1. NiAs-type aluminium arsenide in P6₃/mmc, Co replacing Al, 1 out of 18: PBEsol mean density of states in a window of roughly ±0.4 eV centred on E_F 0.265 states/eV per atom